Task: estimate the r²SCAN result for titanium oxide sulfate (#62).
Answer: r2SCAN electronic dielectric constant 3.70